crystal  case  functional  result
product complex of the gas-phase ligand exchange Cu(acac)2 + SiH2Cl2 → Cu(acac)Cl + SiH2ClOC(CH3)(CHC(CH3)(O))  doublet; acac: acetylacetonate  ωB97X-D3(BJ)  interatomic distance R(Cu-O) for the bond cleaved during the reaction 3.21 Å; Mayer bond order of the reaction's scissile Cu–O bond 0.00; interatomic distance R(Si-Cl) for the bond cleaved during the reaction 3.44 Å; Mayer bond order of the reaction's scissile Si–Cl bond 0.06; d(Cu–Cl) for the bond formed by the reaction 2.20 Å; copper-chlorine bond order from Mayer analysis for the bond that the reaction forms 0.81
gaseous Cu(acac)2  acac: acetylacetonate  PBE0-D3(BJ)  Cu–O distance, centre to ligand 1.911 Å; intrinsic atomic orbital (IAO) charge on the central Cu 1.28 e; central-atom Cu net charge from Bader charge analysis 1.25 e
gas-phase protolysis Cu(Me-amd) + CH3OH → Cu(CH3O) + HMe-amd  HMe-amd: N,N'-dimethylacetamidine, Me-amd: N,N'-dimethylacetamidinate  ωB97X-D3(BJ)  Cu-O bond length in the first product (bond formed by the reaction) 1.79 Å; Cu–O Mayer bond order in the first product (new bond) 0.86; Hirshfeld charge of Cu in the first product 0.42 e; H-N distance (new bond, second product) 1.00 Å; Mayer bond index for the H-N bond formed in the second product 0.97